r2SCAN+rVV10 run on LuScO3 (space group R-3), (01-12) surface finished: VBM depth below vacuum = 5.2 eV
r2SCAN meta-GGA run on BeGa2O4 (space group Pnma), (121) surface finished: VBM depth below vacuum = 7.2 eV
r2SCAN meta-GGA run on diamond-cubic Ge, (100) surface finished: VBM depth below vacuum = 4.8 eV; vs observed: Ge (Fd-3m): ionisation energy = 4.8 eV (photoelectric threshold)
r2SCAN meta-GGA run on chalcopyrite ZnSiAs2, (110) surface finished: VBM depth below vacuum = 5.4 eV
r2SCAN meta-GGA run on YSb3Se6 (space group P21/c, monoclinic), (001) surface finished: VBM depth below vacuum = 5.5 eV
r2SCAN meta-GGA run on Li4Ni3Ti2O9 (space group C2/m, monoclinic), (101) surface finished: VBM depth below vacuum = 4.9 eV
r2SCAN meta-GGA run on spinel ZnIn2O4 (space group Fd-3m), (100) surface finished: VBM depth below vacuum = 6.1 eV
r2SCAN meta-GGA run on CaPtO3 (space group R-3, rhombohedral), (0001) surface finished: VBM depth below vacuum = 5.6 eV
r2SCAN meta-GGA run on Rh2O3(II), (100) surface finished: VBM depth below vacuum = 4.8 eV
r2SCAN+rVV10 run on Sc2Si2O7 (space group P21/c), (010) surface finished: VBM depth below vacuum = 7.7 eV
r2SCAN meta-GGA run on InN (space group R3m, rhombohedral), (11-20) surface finished: VBM depth below vacuum = 5.4 eV